DFT results

According to r2SCAN meta-GGA, La3InS6 in P2_12_12, orthorhombic has a stiffness coefficient c44 of 34.4 GPa, a stiffness coefficient c55 of 34.2 GPa and a stiffness coefficient c66 of 27.6 GPa. According to r²SCAN+rVV10 and r²SCAN, InSnF3 in Cm has a stiffness coefficient c44 of 11.2 GPa, a stiffness coefficient c55 of 14.6 GPa, a stiffness coefficient c66 of 6.8 GPa, a stiffness coefficient c15 of 2.3 GPa, a stiffness coefficient c25 of -19.5 GPa and a stiffness coefficient c35 of -1.8 GPa. At the r²SCAN+rVV10 and r²SCAN level, gamma-Hf(H2PO4)(PO4)·2H2O shows a stiffness coefficient c11 of 94.3 GPa, a stiffness coefficient c12 of 7.6 GPa, a stiffness coefficient c13 of 12.8 GPa, a stiffness coefficient c22 of 162 GPa, a stiffness coefficient c23 of 7.5 GPa and a stiffness coefficient c33 of 30.4 GPa. According to r2SCAN meta-GGA, Ga2Se2S in Cc, monoclinic has a stiffness coefficient c44 of 25.0 GPa, a stiffness coefficient c55 of 24.0 GPa, a stiffness coefficient c66 of 18.4 GPa, a stiffness coefficient c15 of -2.1 GPa, a stiffness coefficient c25 of -1.1 GPa and a stiffness coefficient c35 of -2.5 GPa. At the r2SCAN meta-GGA level, Sr3Ga3Ge2TaO14 in P321, trigonal shows a stiffness coefficient c11 of 150 GPa, a stiffness coefficient c12 of 68.2 GPa, a stiffness coefficient c13 of 73.8 GPa, a stiffness coefficient c33 of 197 GPa, a stiffness coefficient c44 of 52.4 GPa and a stiffness coefficient c14 of -5.7 GPa. At the r²SCAN+rVV10 and r²SCAN level, CaLaPTe in R3m shows a stiffness coefficient c11 of 102 GPa, a stiffness coefficient c12 of 30.5 GPa, a stiffness coefficient c13 of 36.7 GPa, a stiffness coefficient c33 of 87.5 GPa, a stiffness coefficient c44 of 41.2 GPa and a stiffness coefficient c14 of 11.2 GPa. According to r2SCAN meta-GGA, Cu2GeO3 in Cc, monoclinic has a stiffness coefficient c11 of 80.3 GPa, a stiffness coefficient c12 of 61.2 GPa, a stiffness coefficient c13 of 73.0 GPa, a stiffness coefficient c22 of 95.6 GPa, a stiffness coefficient c23 of 91.5 GPa and a stiffness coefficient c33 of 174 GPa. At the r2SCAN meta-GGA level, calcium yttrium aluminate (CaYAlO4) in I4mm, tetragonal shows a stiffness coefficient c11 of 321 GPa, a stiffness coefficient c12 of 82.6 GPa, a stiffness coefficient c13 of 124 GPa, a stiffness coefficient c33 of 329 GPa, a stiffness coefficient c44 of 125 GPa and a stiffness coefficient c66 of 122 GPa.